{"formula": "CsBrF", "sg": "I4/mmm", "xc": "rev-vdW-DF2", "volume per atom [A^3/atom]": 30.4}